First-principles data

KAgHF6 [No. 1]; DFT-r2SCAN; magnetic moment: 0.00 μB per atom
LiMoSiO4 [Cmcm]; r2SCAN+U; magnetic moment: 0.00 μB per atom
LiMoO2 [No. 166]; r2SCAN+U; magnetic moment: 0.00 μB per atom
Fe2Ni3Ir [No. 11]; DFT-r2SCAN; magnetic moment: 1.52 μB per atom
Fe4Pd15Te [No. 123]; DFT-r2SCAN; magnetic moment: 0.91 μB per atom
YFe2Br8 [No. 8]; r2SCAN+U+rVV10; magnetic moment: 0.00 μB per atom
TlCoF3 [No. 221]; r2SCAN+U; magnetic moment: 0.00 μB per atom
Ti6Pd5Pt [No. 65]; DFT-r2SCAN; magnetic moment: 0.00 μB per atom
Cs2MnSn3O8 [No. 160]; r2SCAN+U; magnetic moment: 0.00 μB per atom
VSe2 [Fmm2]; r2SCAN+rVV10; magnetic moment: 0.00 μB per atom
PdAuV2S4 [No. 164]; DFT-r2SCAN; magnetic moment: 0.00 μB per atom
V8Ga [I4/mmm]; DFT-r2SCAN; magnetic moment: 0.00 μB per atom
Na2RuCl6 [P21/c]; DFT-r2SCAN; magnetic moment: 0.00 μB per atom
FeCoRh4 [P4/mmm]; DFT-r2SCAN; magnetic moment: 0.00 μB per atom
K2NaPuO5 [No. 71]; DFT-r2SCAN; magnetic moment: 0.00 μB per atom
RaHg2F8 [No. 97]; DFT-r2SCAN; magnetic moment: 0.00 μB per atom